DFT results

Task: estimate the RPBE result for a (100)-oriented surface of orthorhombic EuNi2Ga3 (Cmcm, no. 63).
Answer: energy of CH4's fragments side by side in RPBE 0.68 eV

Task: estimate the RPBE result for a (11-21)-oriented surface of hexagonal Dy3IrPt2Sn3 (P-62m, no. 189).
Answer: energy of CH4's fragments side by side in RPBE 0.52 eV

Q: What does RPBE give for a (010)-oriented surface of orthorhombic Pd4SbP (Cmc21, no. 36)?
A: The energy of CH4's fragments side by side in RPBE is 1.37 eV.

Task: estimate the RPBE result for a (10-10)-oriented surface of hexagonal LaNiCu4 (P-6m2, no. 187).
Answer: energy of CH4's fragments side by side in RPBE 0.06 eV

Task: estimate the RPBE result for a (111)-oriented surface of cubic Laves phase LaRh2.
Answer: energy of CH4's fragments side by side in RPBE -0.05 eV

Task: estimate the RPBE result for a (110)-oriented surface of Heusler Pd2HfAl.
Answer: energy of CH4's fragments side by side in RPBE -0.01 eV

Q: What does RPBE give for a (201)-oriented surface of tetragonal Ac2Cu2In (P4/mbm, no. 127)?
A: The energy of CH4's fragments side by side in RPBE is 0.32 eV.

Task: estimate the RPBE result for a (010)-oriented surface of orthorhombic Er3Ni2Bi3 (Imm2, no. 44).
Answer: energy of CH4's fragments side by side in RPBE 0.57 eV